First-principles data

r2SCAN+rVV10 predicts that hexagonal cobalt ditelluride (CoTe2) [#186] has a mean interband ε2 from 800 to 2500 nm of 25.
r2SCAN+rVV10 gives triclinic C6H8O6U [#2] a mean Bader basin volume (U) of 14.8 Å³, a mean Bader basin volume (H) of 6.6 Å³, a mean Bader basin volume (C) of 7.3 Å³ and a mean Bader basin volume (O) of 16.5 Å³.
DFT-r2SCAN predicts that YNi2Zn10 [Fmmm] has a resistivity times mean free path along worst axis of 15.1 ×10⁻¹⁶ Ω m².
DFT-HSE06 predicts that cubic Nd3 O12 Sb5 [#217] (remark: 4f levels left out) has a calculated least direct gap of 4.28 eV, a calculated band gap with spin-orbit coupling of 4.26 eV and a calculated least direct gap with spin-orbit coupling of 4.26 eV.
r2SCAN+U gives rhombohedral lanthanum titanium trioxide (LaTiO3) [#167] a mean electron mass of 1.60 m_e.
DFT-r2SCAN gives hexagonal Ag2 In3 Y3 [#189] a quadrupole coupling size (In) of 187 MHz and a highest NQR line (In) of 31.2 MHz.
DFT-r2SCAN gives tetragonal Al1 F4 H1 Rb2 [#123] a field gradient Vzz (F) of 5.82 ×10²¹ V/m² and a field gradient's asymmetry (F) of 0.19.
DFT-r2SCAN gives rhombohedral Ag1 O8 S2 Sb1 [#148] a mean Bader basin volume (Ag) of 19.1 Å³, a mean Bader basin volume (Sb) of 15.7 Å³, a mean Bader basin volume (S) of 3.5 Å³ and a mean Bader basin volume (O) of 14.0 Å³.
DFT-r2SCAN gives monoclinic Cu5 Zn1 [#12] an energy of formation of -0.04 eV/atom.
DFT-r2SCAN gives monoclinic Au1 Ca4 In1 [#11] a plasma frequency of 2.23 eV, a rms Fermi velocity of 2.96 ×10⁵ m/s, a resistivity times mean free path of 32.1 ×10⁻¹⁶ Ω m², a lowest plasma frequency of 2.03 eV, a highest plasma frequency of 2.49 eV and a resistivity times mean free path along best axis of 26.6 ×10⁻¹⁶ Ω m².
r2SCAN+U shifted to the HSE06 gap predicts that triclinic Ca1 Co1 O7 P2 [#2] has a refractive index at 589 nm (at 35° from a) of 1.69, a refractive index at 589 nm (at 29° from c) of 1.70 and a refractive index at 589 nm (at 9° from b) of 1.72.
r2SCAN+U gives monoclinic Ca2 Mo1 O6 Ta1 [#14] a Curie Weiss temperature of -92 K.
DFT-r2SCAN gives monoclinic Au1 Ge13 P1 Si17 [#6] an electrons per atom (filled shells, Au 5d) of 9.5, a band centre from the Fermi level (filled shells, Au 5d) of -5.44 eV, an electrons per atom (filled shells, Ge 4s) of 1.3, a band centre from the Fermi level (filled shells, Ge 4s) of -9.52 eV, an electrons per atom (filled shells, Ge 4p) of 2.7 and a band centre from the Fermi level (filled shells, Ge 4p) of -3.94 eV.
DFT-r2SCAN predicts that orthorhombic Ta1 Ti1 Zn1 [#67] has an absorption of a small sphere in water (400 to 700 nm) of 14 μm²/μm³ and an absorption of a small sphere in water (700 to 1350 nm) of 5.0 μm²/μm³.
DFT-r2SCAN gives Sc5VN6 [C2/m] a mean Bader charge (Sc) of 1.86 e, a mean Bader charge (V) of 1.73 e and a mean Bader charge (N) of -1.84 e.
DFT-r2SCAN gives rhombohedral Ir7 Rh2 Y3 [#166] a resistivity times mean free path along worst axis of 14.0 ×10⁻¹⁶ Ω m².